Computed values

HISS run on an O vacancy with added 2 H near the interface of orthorhombic HfO2(100) on amorphous SiO2, 0.7 Å into the orthorhombic HfO2 from interface 1 (remark: one site in one model; one charge is only metastable; the same calculation in HSE06 missed its lab check) finished: (-1/-2) charge transition level above the VBM of orthorhombic HfO2 = 7.23 eV